Calculated properties

tetragonal HfZrBa2O6 (space group P4/mmm, tetragonal) by LDA -> computed band-gap energy 3.27 eV
tetragonal ZrSnSr2S2O4 (space group I4/m, tetragonal) by LDA -> lattice parameter a 5.719 Å, unit-cell edge length c 9.970 Å, mass per unit volume 5.228 g/cc, mean NN distance 2.303 Å